With DFT-HSE06, we obtain for a slab cut parallel to the (101) plane of Ra2TeH2 (ca. 8 Å thick, in the ordered crystal's own setting, outermost H sites occupied by Cl) a VBM depth below vacuum of 3.88 eV. Calculations on a two-dimensional (2D) nanosheet of InSb5Te9 (space group Cm, monoclinic) (thickness of 2 layers) with rVV10 (remark: doubtful) yield a VBM depth below vacuum of 5.14 eV. With r²SCAN+rVV10, we obtain for the (100) surface of BaCaPb (space group P4/nmm) (10.5 Å film) a VBM depth below vacuum of 2.72 eV. With HSEsol, we obtain for the (100) surface of Tl2HSBr (space group P21/m) (12.0 Å film) a VBM depth below vacuum of 5.47 eV. Calculations on the (010) facet of Rb4IrO4 (space group C2/m, monoclinic) (12.9 Å thick film) with HSE03 yield a VBM depth below vacuum of 3.74 eV. Calculations on the (10-10) facet of Al3PAs2 (space group P6_3mc, hexagonal) (10.3 Å thick film) with r²SCAN+D3(BJ) yield a VBM depth below vacuum of 5.60 eV. Calculations on the (010) facet of PbFe2HfO6 (space group Pmn2_1, orthorhombic) (11.1 Å thick film) with DFT-r2SCAN (remark: not the ground state) yield a VBM depth below vacuum of 5.41 eV. With DFT-PBEsol, we obtain for the (11-20) facet of CdHgZnTe3 (space group P3m1, trigonal) (9.0 Å thick film) a VBM depth below vacuum of 5.14 eV. Calculations on a neutral vacant Mg site in a sheet of MgSn3O4 (32-atom simulation cell) with HISS (remark: doubtful) yield a VBM depth below vacuum of 6.11 eV. With HSE06+D3, we obtain for a two-dimensional (2D) nanosheet of gamma-H4NBr (thickness of 2 layers) a VBM depth below vacuum of 7.99 eV. Calculations on the (010) facet of SnZnO2 (space group Pm, monoclinic) (8.5 Å thick film) with HSE03 yield a VBM depth below vacuum of 4.78 eV. Calculations on a two-dimensional (2D) nanosheet of SiTe with DFT-r2SCAN yield a VBM depth below vacuum of 4.66 eV.